DFT results

harmonic transition-state theory on r2SCAN+rVV10//rev-vdW-DF2 run on reaction Rh(EtCp)(cod)* → Rh(cyclo[CH2CH2CHCHCH2CHCHCH])(EtCp)* + H* on Rh(111) precovered with 7.6 O per nm², 1.57 nm² cell, cod: 1,5-cyclooctadiene (remark: the same calculation in rev-vdW-DF2 missed its lab check on clean surfaces' barriers; includes a transfer of charge that depends on the cell, and is probably overstated; the layer has a lower arrangement that the search missed; the layer rearranges into a higher form than its reference, and a lower one may exist; the search may have missed a lower arrangement of the layer; the slab's lower magnetic state isn't used; may be too fast, as any rise to the separated fragments isn't counted) finished: log10 kf(200 °C) in s⁻¹ = 6.0, log10 kf(300 °C) in s⁻¹ = 7.1, log10 kf(400 °C) in s⁻¹ = 7.8
harmonic transition-state theory on rev-vdW-DF2 run on the reaction BH2OC(CF3)(CHC(CF3)(O))* → BHOC(CF3)(CHC(CF3)(O))* + H* on Ir(111) (remark: this method missed its lab check on barriers; a bond is so stretched that an adsorbate may be little more than its pieces; a lower, chelated state may have been missed; the path may not begin at the reactant's pose; no saddle was found on the path) finished: log10 kf(200 °C) in s⁻¹ = 12.9, log10 kf(300 °C) in s⁻¹ = 13.0, log10 kf(400 °C) in s⁻¹ = 13.1